Simulation summary

formula; symmetry; system; functional; remark; ¹⁷⁷Hf principal hyperfine coupling constant (smallest in magnitude) [MHz]; ¹⁷⁷Hf HFC principal value Aii (second largest in magnitude) [MHz]; largest-magnitude principal value of the ¹⁷⁷Hf hyperfine tensor [MHz]
HfO2; Pca21; N on O's site next to N on O's site, charge -1, spin 1/2, on the O site with 3 Hf at a mean 2.10 Å and the O site with 4 Hf at a mean 2.18 Å, about C1 symmetry, nucleus: Hf with 6 O at 2.04 to 2.27 Å and 1 N at 2.17 Å, 2.17 Å from the atom with the most spin; HSE06; "this charge is never the stable one; the electron may be partly the host's own; the isotropic part lacks core polarization"; -22.1; -22.8; -23.8